DFT results

crystal, case, theory, remark, result
the aqueous reaction CH3C(O)OOH + SiH(OH)(CH3)(SiH3) → CH3COOH + Si(OH)2(CH3)(SiH3), "undissociated molecules at 1 mol/L in pure water, no explicit solvent", ωB97M-V/SMD//B3LYP-D4, checked against only a few measurements, reaction free energy at 25 °C -445.0 kJ mol⁻¹; E_el(products) − E_el(reactants) -454.1 kJ mol⁻¹
transformation of SiF2(OSiH3)2 plus NH3 into SiF2(NH2)(OSiH3) plus SiH3(OH) under aqueous conditions, "un-ionized molecules at 1 M in pure water, without explicit solvation", LC-ωPBE-D3(BJ)/SMD//B3LYP-D4, checked against only a few measurements, reaction free energy at 25 °C 39.4 kJ mol⁻¹
transformation of Br2 plus SiH2(SiH3)2 into SiH3Br plus SiH2Br(SiH3) under aqueous conditions, "un-ionized molecules at 1 M in pure water, without explicit solvation", DLPNO-CCSD(T)/CBS//B3LYP-D4 plus ωB97M-V/SMD solvation, checked against only a few measurements, reaction free energy at 25 °C -267.9 kJ mol⁻¹
aqueous reaction CH3C(O)OOH + H16OSi10 (SMILES O[SiH]1[SiH]2[SiH2][SiH]3[SiH2][SiH]([SiH2]2)[SiH2][SiH]1[SiH2]3) → CH3COOH + H16O2Si10 (SMILES O[Si]1(O)[SiH]2[SiH2][SiH]3[SiH2][SiH]([SiH2]2)[SiH2][SiH]1[SiH2]3), "un-ionized molecules at 1 M in pure water, without explicit solvation", ωB97M-V/C-PCM//B3LYP-D4, checked against only a few measurements, reaction free energy at 25 °C -431.5 kJ mol⁻¹
transformation of H2O2 plus Si(GeH3)(OSiH3)3 into H2O plus Si(OGeH3)(OSiH3)3 under aqueous conditions, "un-ionized molecules at 1 M in pure water, without explicit solvation", LC-ωPBE-D3(BJ)/SMD//B3LYP-D4, checked against only a few measurements, reaction free energy at 25 °C -467.4 kJ mol⁻¹
aqueous-phase reaction with reactants H3PO4 + Ti(OH)3(OHf(OH)3) and products P(O)(OH)2(OHf(OH)3) + Ti(OH)4, "un-ionized molecules at 1 M in pure water, without explicit solvation", LC-ωPBE-D3(BJ)/SMD//B3LYP-D4, checked against only a few measurements, reaction free energy at 25 °C -14.4 kJ mol⁻¹
transformation of H3PO4 plus SiH2(SiH3)2 into P(O)(OH)2(OSiH2SiH3) plus SiH4 under aqueous conditions, "un-ionized molecules at 1 M in pure water, without explicit solvation", ωB97M-V/C-PCM//B3LYP-D4, checked against only a few measurements, reaction free energy at 25 °C -72.8 kJ mol⁻¹
solution-phase reaction Si(OH)(NH2)2(NHSiH3) + H2SO4 → SiH3(NH2) + Si(OH)(NH2)2(OS(O)2(OH)) with water as the solvent, "un-ionized molecules at 1 M in pure water, without explicit solvation", PBE0-D3(BJ)/SMD//B3LYP-D4, checked against only a few measurements, reaction free energy at 25 °C -103.0 kJ mol⁻¹